Calculated properties

1. rutile GeO2 (P42/mnm), Ir on Ge's site: HSE06 spectral width of the emission at T = 300 K (e⁻ capture, initial q = +1) 0.63 eV
2. cubic scandium sesquioxide (No. 206), Ta at an interstitial site (Ta_i): DD-RSH-CAM (remark: a lower state may be missing; an unsure finite-size correction; this method missed its lab check on levels) spectral width of the emission at T = 300 K (e⁻ capture, initial q = +5) 0.73 eV
3. Al8SbAs7 (F-43m), Mn on Al's site, an ordered alloy, on the 16e site with 3 As + 1 Sb neighbours at a mean 2.49 Å: HSE06 (remark: this method missed its lab check on levels) spectral width of the emission at T = 300 K (e⁻ capture, initial q = 0) 0.22 eV
4. zinc-blende ZnSe (No. 216), Ir-for-Zn substitution (IrZn): DD-RSH-CAM spectral width of the emission at T = 300 K (e⁻ capture, initial q = +1) 0.32 eV